DFT-LDA run on Li2CdSi (Fm-3m) finished: calculated E_gap = 0.00 eV
SCAN run on Hf2Ti2S5Se3 (Pm) (remark: doubtful: it includes the strain energy of another functional's geometry) finished: ΔEf = -1.53 eV per atom
vdW-DF-C09 run on Ni12AlSb3 (P4/mmm), on the lattice of Ni12AlAs3 finished: calculated E_gap = 0.00 eV
DFT-LDA run on NpCuSbO (P4/nmm) finished: DOS within ~0.2 eV of EF = 1.490 states/eV per atom, spin polarisation in the vicinity of the Fermi level = 88.26 %, max. atomic spin moment ms = 3.369 μ_B
DFT-LDA run on Na2O (P42/mnm) (remark: doubtful: it includes the strain energy of another functional's geometry) finished: ΔEf = -1.47 eV per atom; vs measured: Na2O (Fm-3m): formation enthalpy = -414.22 kJ/mol (298.15 K)
DFT (r2SCAN) run on N-Nb2O5 (C2/m) finished: calculated E_gap = 2.14 eV; vs measured: Nb2O5 (phase not stated): band gap = 3.4 eV (approximate)
optPBE-vdW run on LaAu2ScO4 (C2/m) finished: CBM effective mass = 0.49 m0
optB88-vdW run on NbW (Amm2), +0.8% uniaxial strain along [001] finished: calculated E_gap = 0.00 eV